gaseous GaMe(NEt2), name: (diethylamido)(methyl)gallium; binary-encounter-Bethe (BEB) theory on G0W0 levels//ωB97X-D3(BJ) (remark: not checked against measurements); electron energy at which the ionization cross section peaks 72 eV
gaseous CHF2CHF2, name: 1,1,2,2-tetrafluoroethane; binary-encounter-Bethe (BEB) theory on G0W0 levels//ωB97X-D3(BJ) (remark: not checked against measurements); electron energy at which the ionization cross section peaks 112 eV
gaseous AsH(OiPr)2, name: diisopropoxyarsine; binary-encounter-Bethe (BEB) theory on G0W0 levels//ωB97X-D3(BJ) (remark: not checked against measurements); electron energy at which the ionization cross section peaks 76 eV
gaseous Sn(NHMe)(NEtMe), name: (ethylmethylamido)(methylamido)tin; binary-encounter-Bethe (BEB) theory on G0W0 levels//ωB97X-D3(BJ) (remark: not checked against measurements); electron energy at which the ionization cross section peaks 68 eV
gaseous In(C5Me5)Me, name: methyl(pentamethylcyclopentadienyl)indium; binary-encounter-Bethe (BEB) theory on G0W0 levels//ωB97X-D3(BJ) (remark: not checked against measurements); electron energy at which the ionization cross section peaks 70 eV
gaseous CO(OH)2, name: carbonic acid; binary-encounter-Bethe (BEB) theory on G0W0 levels//ωB97X-D3(BJ) (remark: not checked against measurements); electron energy at which the ionization cross section peaks 98 eV
gaseous SnMe3(CH2Ph), name: (benzyl)trimethyltin; binary-encounter-Bethe (BEB) theory on G0W0 levels//ωB97X-D3(BJ) (remark: not checked against measurements); electron energy at which the ionization cross section peaks 68 eV
gaseous [GaI3]2, name: gallium triiodide dimer; binary-encounter-Bethe (BEB) theory on G0W0 levels//ωB97X-D3(BJ) (remark: not checked against measurements); electron energy at which the ionization cross section peaks 56 eV